Q: What does transition-state theory on RPBE//r2SCAN+rVV10 give for the reaction GeH3SiH3(g) → GeH3* + SiH3* (dissociative adsorption; the two halves go to facing atoms of two dimer rows) at whichever two nearby dimer atoms give the lowest path (bare Ge and bare Ge) on unpassivated, adsorbate-free Ge(001) surface, 2×1 (surface supercell of 2.56 nm²) (remark: r2SCAN+rVV10 missed its lab check on barriers)?
A: The log rate (base 10, s⁻¹ per free site) with the gas at 1 Torr as the initial state, at 300 °C is -7.7, the log rate (base 10, s⁻¹ per free site) with the gas at 1 Torr as the initial state, at 400 °C is -6.3 and the log rate (base 10, s⁻¹ per free site) with the gas at 1 Torr as the initial state, at 500 °C is -5.3.

Q: What does r2SCAN ΔSCF on r2SCAN+rVV10 geometries give for a C atom (bonded to 3 H and Si; one of 3 alike) of intact adsorbed SiMe3Cl on bare Ta(110) (coverage 0.81 per nm²) (remark: not checked against measurements; at best metastable, as a reacted form is lower)?
A: The initial-state part of the C 1s shift (relative to C bonded to 3 H and Si in gaseous SiMe3Cl, after adding the adsorbate-free surface's work function) is 1.74 eV.

Task: estimate the HSE06 on r2SCAN geometries result for an O atom (bonded to 2 Ga and 2 Zn; 3.73 Å from the defect) at an O vacancy holding one H (charge -1; as H on metal; the missing O was bonded to 1 Ga and 3 Zn; nearest metals Zn at 1.7 Å, Zn at 1.9 Å, Ga at 2.2 Å, Zn at 2.6 Å and Ga at 3.2 Å) in amorphous Ga-Zn oxide (Ga:Zn = 1:1) (remark: such values missed their lab check; a learned potential made the glass; metals trap two of the electrons).
Answer: ¹⁷O quadrupolar coupling constant C_Q 2.39 MHz

Q: What does optB86b-vdW on r2SCAN geometries give for vacancy-mediated vanadium diffusion in Mo₃Si [Pm-3n] (substituting for Mo, as a complex with a vacant Mo site) (remark: the same calculation in r2SCAN missed its lab check)?
A: The activation energy of diffusion at a fixed vacancy concentration is 2.87 eV.

Q: What does r2SCAN+rVV10 give for a gain peak (mostly the antisymmetric C-H stretch of CH3 bonded to C) in the infrared difference spectrum (after less before, reacting groups only, field normal to the surface, 20 cm-1 line width) of the step O-HfCl3* + iPrOH → O-HfCl2(OiPr)* + HCl (earlier: HfCl4 binds at O-H and loses Cl as HCl) on α-cristobalite SiO₂(101) with a single-silanol density of 4.9 nm⁻² (simulation cell of 1.6 nm²) (remark: such values missed their lab check in r2SCAN+rVV10; the product may have lower forms)?
A: The harmonic frequency is 3103 cm-1.

Q: What does HSE06 on r2SCAN geometries give for an O atom (bonded to 4 In; to 4 In and 1 Zn without the defect; 3.00 Å from the defect) at an O vacancy holding one H (charge -1; as H on metal; the missing O was bonded to 2 In and 2 Zn; nearest metals In at 1.6 Å, In at 2.0 Å, Zn at 2.1 Å, Zn at 3.2 Å and Zn at 3.5 Å) in amorphous phase of In-Ga-Zn-O with 5:1:3 cation stoichiometry (remark: such values missed their lab check; a learned potential made the glass; metals trap two of the electrons, and in HSE06 such forms are almost never as stable as charge +1)?
A: The ¹⁷O quadrupolar coupling constant C_Q is -2.56 MHz.

Task: estimate the HISS result for zinc substituting for hafnium near the interface of amorphous HfO₂ on amorphous InGa₃Zn₂O₈ (d = 1.3 Å from interface 2 into a-HfO₂, local coordination 6 × O) (remark: one site in one model; a metastable level in HSE06; involves a charge at which the stack's own anions bond to each other; not converged with the cell's size; a broken-symmetry spin state; the same calculation in HSE06 missed its lab check).
Answer: defect level (+2/+1) above E_V of a-InGa₃Zn₂O₈ 3.43 eV

Task: estimate the DFT-PBEsol result for V diffusion along the Σ7 (21-30)[0001] symmetric tilt grain boundary in hcp Ru (remark: the same calculation in r2SCAN missed its lab check).
Answer: migration energy of the V–vacancy pair on Ru sites along [0001] 1.52 eV, migration energy of the V–vacancy pair on Ru sites along [4-510] 2.48 eV and E_m of the V interstitial/interstitialcy along [0001] 1.03 eV

Task: estimate the HSE06 ΔSCF on r2SCAN geometries result for an O atom (of a hydroxyl; neighbours Ga at 1.90 Å (which has 4 O), In at 2.27 Å (6 O), In at 2.60 Å (6 O); H at 0.973 Å; 0.97 Å from the defect) at interstitial H (charge -1; as a hydroxyl; nearest metals Ga at 2.5 Å, In at 2.7 Å, In at 3.0 Å, Ga at 3.1 Å and Zn at 3.1 Å) in amorphous phase of In-Ga-Zn-O with 1:2:1 cation stoichiometry (remark: a learned potential made the glass; it may ionize in a larger cell; metals trap two of the electrons, and in HSE06 such forms are almost never as stable as charge +1; without the cell's charged background, about 0.2 eV higher per unit of positive charge).
Answer: O 1s chemical shift in binding energy, referenced to the average of all O sites in the defect-free film 1.87 eV

Task: estimate the RPBE on r2SCAN geometries result for a recoiling As atom in AlAs [F-43m] (bonded to 4 Al, 144-atom cell at 0 K, kicked along [-0.08 -1 -0.75], 33° from pointing at a bonded neighbour, on a line that passes 0.6 Å from the As atom 4.0 Å ahead, one trajectory after a recoil of 46.9 eV) (remark: not checked against measurements).
Answer: trajectory maximum of E_pot − E_pot(perfect crystal) 30.10 eV

Q: What does DFT-HSE06 give for substitutional Al at the Ta site in an amorphous SiO₂ stack between TaN(001) electrodes with 4.0 extra O/nm² (mixed N/O site (5 N, 1 O), 2.1 Å from the electrode's outermost plane at interface 1, 8.0×10¹³ cm⁻²) (remark: one site in one model; the defect moves or rebonds away from this site; includes another atom's leaving its site; another form of the defect shifts it differently; only its sign was checked against measurements)?
A: The change in electron barrier height, ΔΦ_B,n (positive = higher EWF) is -1.31 eV.

Q: What does DFT-r2SCAN give for a pair made of Cl substituting for S and N substituting for S (Cl_S–N_S) in 2H-MoS₂ (2H polytype, at the measured lattice, charge 0, atom: Mo with 1 N at 2.00 Å, 4 S at 2.40 Å and 1 Cl at 2.52 Å, 2.0 Å from the defect)?
A: The ground-state q_Bader(Mo) is 1.42 e and the Mo Bader charge variation ΔQ with respect to the perfect lattice is 0.16 e.

Q: What does r2SCAN ΔSCF give for Ir substituting for Ga (Ir_Ga) in CuAu-I ordered GaInAs₂ (In and Ga in alternate (001) planes (the real alloy is mostly random), charge +2, atom: In with 4 As at 2.61 to 2.70 Å, 4.2 Å from the defect) (remark: such values missed their lab check, which had only other elements; one k-point can split like atoms by about 0.3 eV)?
A: The In 3d core-electron binding energy shift (ΔCEBE) relative to the pristine lattice is 0.32 eV, the initial-state contribution to the In 3d core-level shift relative to the perfect crystal is 0.39 eV and the final-state contribution to the In 3d core-level shift relative to the perfect crystal is -0.07 eV.

Task: estimate the DFT-r2SCAN result for an In atom (neighbours O at 2.09, 2.13, 2.13, 2.16, 2.41 and 2.62 Å; nearest metal In at 3.06 Å; 2.49 Å from the defect) at an O vacancy (charge +2; the missing O was bonded to 4 In; nearest metals In at 2.3 Å, In at 2.5 Å, In at 2.5 Å, In at 2.7 Å and In at 3.7 Å) in amorphous In2O3 (remark: such values missed their lab check, which had only other elements; a learned potential made the glass).
Answer: C_Q(¹¹⁵In) -173 MHz and asymmetry parameter of the nuclear quadrupole interaction 0.24

Q: What does PBEsol ΔSCF on r2SCAN+rVV10 geometries give for a surface Zr atom (bonded to 6 O and H; 0.9 Å below the adsorbate-free surface's top heavy atom) beside intact adsorbed SiH2Cl2 on bare monoclinic ZrO2(-111) (coverage 0.75 per nm²) (remark: its lab check passed, but had no case like this; its calibration, in a metal, may not carry over; at best metastable, as a reacted form is lower; less sure for a transition metal in a compound)?
A: The Zr 3d5/2 BE (vs. E_vac of the adsorbate-free surface, one-point calibration to experiment) is 186.35 eV.

Task: estimate the DFT-r2SCAN result for a Ga atom (bonded to 4 O at 1.80 to 1.90 Å) in amorphous phase of In-Ga-Zn-O with 2:3:1 cation stoichiometry (melt-quench model no. 8, without defects) (remark: such values missed their lab check; a learned potential made the glass; the sign means little, as η is near 1).
Answer: ⁷¹Ga C_Q 14.0 MHz and asymmetry parameter of the nuclear quadrupole interaction 0.91